DFT results

With r²SCAN, we obtain for an O atom (bonded to 1 In and 3 Ga; 3.66 Å from the defect) at interstitial H (charge -1; as a hydroxyl; nearest metals Ga at 2.3 Å, In at 2.4 Å, In at 2.5 Å, In at 2.7 Å and In at 2.8 Å) in amorphous indium gallium oxide with an atomic In:Ga ratio of 2:1 (remark: such values missed their lab check; a learned potential made the glass; it may ionize in a larger cell; metals trap two of the electrons, and in HSE06 such forms are almost never as stable as charge +1) a C_Q (e²qQ/h) of ¹⁷O of -1.61 MHz and a quadrupole asymmetry parameter η of 0.46.

With r²SCAN, we obtain for an O atom (bonded to 1 In and 2 Ga; 2.80 Å from the defect) at an O vacancy holding two H (charge 0; as two H on metals; the missing O was bonded to 1 In and 3 Zn; nearest metals Zn at 1.8 Å, In at 1.9 Å, Zn at 2.0 Å, Zn at 3.2 Å and Zn at 3.2 Å) in low-density amorphous InGaZnO4 (4.75 g/cm³) (remark: such values missed their lab check; a learned potential made the glass; includes a lasting rearrangement of the glass) a C_Q (e²qQ/h) of ¹⁷O of 4.92 MHz and a quadrupole asymmetry parameter η of 0.60.

With HSE06 on r2SCAN geometries, we obtain for an O atom (bonded to 1 In, 1 Ga and 2 Zn at 1.90 to 2.24 Å) in amorphous In-Ga-Zn-O (In:Ga:Zn = 3:2:1) (undefected host, quenched structure no. 4) (remark: such values missed their lab check; a learned potential made the glass) a C_Q (e²qQ/h) of ¹⁷O of 2.52 MHz.

Calculations on an O atom (bonded to 3 In and 1 Zn; 3.57 Å from the defect) at interstitial H (charge -1; as a hydroxyl; nearest metals Zn at 2.5 Å, In at 2.6 Å, In at 2.6 Å, Zn at 2.7 Å and In at 2.9 Å) in amorphous indium zinc oxide with an atomic In:Zn ratio of 2:1 with r²SCAN (remark: such values missed their lab check; a learned potential made the glass; it may ionize in a larger cell; metals trap two of the electrons, and in HSE06 such forms are almost never as stable as charge +1; includes a lasting rearrangement of the glass) yield a C_Q (e²qQ/h) of ¹⁷O of 1.13 MHz and a quadrupole asymmetry parameter η of 0.52.

With r²SCAN, we obtain for an O atom (bonded to 3 Ga; 2.74 Å from the defect) at an O vacancy holding one H (charge +1; as H on metal; the missing O was bonded to 3 Ga; nearest metals Ga at 1.7 Å, Ga at 1.9 Å, Ga at 2.8 Å, Ga at 2.9 Å and Ga at 3.2 Å) in amorphous Ga2O3 (remark: such values missed their lab check; a learned potential made the glass) a C_Q (e²qQ/h) of ¹⁷O of 7.15 MHz and a quadrupole asymmetry parameter η of 0.46.

With LAK on r2SCAN geometries, we obtain for an O atom (bonded to 3 In; 1.73 Å from the defect) at interstitial H (charge -1; as a hydroxyl; nearest metals In at 2.7 Å, In at 2.8 Å, In at 2.8 Å, In at 3.0 Å and In at 3.0 Å) in amorphous In-Ga-Zn-O (In:Ga:Zn = 10:1:1) (remark: such values missed their lab check; a learned potential made the glass; metals trap two of the electrons, and in HSE06 such forms are almost never as stable as charge +1; includes a lasting rearrangement of the glass) a C_Q (e²qQ/h) of ¹⁷O of 2.94 MHz.

Calculations on an O atom (bonded to 2 In and 2 Zn at 1.99 to 2.22 Å) in amorphous indium zinc oxide with an atomic In:Zn ratio of 1:2 (undefected host, quenched structure no. 5) with r²SCAN (remark: such values missed their lab check; a learned potential made the glass) yield a C_Q (e²qQ/h) of ¹⁷O of 2.62 MHz and a quadrupole asymmetry parameter η of 0.22.

With r²SCAN, we obtain for an O atom (bonded to 1 Ga and 2 Zn; 3.18 Å from the defect) at an O vacancy holding two H (charge +2; as one H on metal and a hydroxyl; the missing O was bonded to 2 Ga and 1 Zn; nearest metals Zn at 1.7 Å, Ga at 1.8 Å, Ga at 3.1 Å, Ga at 3.3 Å and Ga at 3.3 Å) in amorphous Ga-Zn oxide (Ga:Zn = 2:1) (remark: such values missed their lab check; a learned potential made the glass; includes a lasting rearrangement of the glass) a C_Q (e²qQ/h) of ¹⁷O of -3.57 MHz and a quadrupole asymmetry parameter η of 0.89.

With HSE06 on r2SCAN geometries, we obtain for an O atom (bonded to 4 In; 2.87 Å from the defect) at an O vacancy (charge 0; the missing O was bonded to 2 In, 1 Ga and 1 Zn; nearest metals Zn at 1.6 Å, Ga at 1.7 Å, In at 2.4 Å, In at 2.6 Å and In at 3.5 Å) in amorphous In-Ga-Zn oxide (In:Ga:Zn = 2:3:1) (remark: such values missed their lab check; a learned potential made the glass) a C_Q (e²qQ/h) of ¹⁷O of -1.36 MHz.

Calculations on an O atom (bonded to 2 In and 1 Ga at 1.81 to 2.15 Å) in amorphous indium gallium oxide with an atomic In:Ga ratio of 1:5 (undefected host, quenched structure no. 5) with HSE06 on r2SCAN geometries (remark: such values missed their lab check; a learned potential made the glass; the sign means little, as η is near 1) yield a C_Q (e²qQ/h) of ¹⁷O of 4.03 MHz.

Calculations on an O atom (bonded to 4 Zn; 3.52 Å from the defect) at an O vacancy holding one H (charge -1; as H on metal; the missing O was bonded to 3 In and 1 Zn; nearest metals In at 2.1 Å, Zn at 2.3 Å, In at 2.4 Å, In at 2.4 Å and In at 3.1 Å) in amorphous In-Ga-Zn-O (In:Ga:Zn = 1:3:6) with HSE06 on r2SCAN geometries (remark: such values missed their lab check; a learned potential made the glass; it may ionize in a larger cell; metals trap two of the electrons, and in HSE06 such forms are almost never as stable as charge +1; the sign means little, as η is near 1) yield a C_Q (e²qQ/h) of ¹⁷O of 2.09 MHz.

With r²SCAN, we obtain for an O atom (bonded to 2 In and 1 Ga; 3.79 Å from the defect) at interstitial H (charge -1; as a hydroxyl; nearest metals Zn at 2.4 Å, Zn at 2.5 Å, Ga at 2.9 Å, Ga at 3.2 Å and In at 3.3 Å) in amorphous In-Ga-Zn oxide (In:Ga:Zn = 3:1:2) (remark: such values missed their lab check; a learned potential made the glass; it may ionize in a larger cell; metals trap two of the electrons, and in HSE06 such forms are almost never as stable as charge +1; includes a lasting rearrangement of the glass) a C_Q (e²qQ/h) of ¹⁷O of 3.43 MHz and a quadrupole asymmetry parameter η of 0.38.